Calculated properties

EuBi2O4Br [P4/mmm, #123], -2.4% (001) biaxial strain | GGA-PBE | strain normal to the (001) plane 1.857 %
InNbCSn [P3m1], at 0.5 GPa | GGA-PBE | volume 20.5 Å³ per atom
RuWC2 [P3m1, #156] | PET-MAD-S 1.6 (machine-learned potential) (remark: without LO-TO splitting) | highest zone-center phonon frequency 693 cm⁻¹
ordered AlSb0.5As0.5 [P-4m2, #115] | DFT-LDA | elastic constant C13 48.34 GPa | elastic constant C33 95.58 GPa | elastic constant C44 45.10 GPa | Poisson's ratio (Hill average) 0.269 | Vickers hardness (empirical estimate) 5.305 GPa | longitudinal speed of sound in a polycrystal 5.231 km/s